Calculated properties

Task: estimate the PBEsol on HSE06 geometries result for Ga incorporated on the Al sublattice complexed with an O interstitial in alpha-aluminum oxide in R-3c (charge +1, spin 1/2, about C1 symmetry, nucleus: Al with 6 O at 1.80 to 2.03 Å, 2.77 Å from the atom with the most spin) (remark: the isotropic part lacks core polarization).
Answer: isotropic ²⁷Al hyperfine coupling a 1.73 MHz and axial ²⁷Al hyperfine coupling b (A∥ = a + 2b) 1.16 MHz

Q: What does PBEsol on HSE06 geometries give for Ti on Al's site next to Zr on Al's site in wurtzite AlN in P63mc (charge +1, spin 1/2, about Cs symmetry, nucleus: Al with 4 N at 1.86 to 1.90 Å, 3.23 Å from the atom with the most spin, mean of 2 alike) (remark: the isotropic part lacks core polarization)?
A: The isotropic ²⁷Al hyperfine coupling a is 7.01 MHz and the axial ²⁷Al hyperfine coupling b (A∥ = a + 2b) is 1.00 MHz.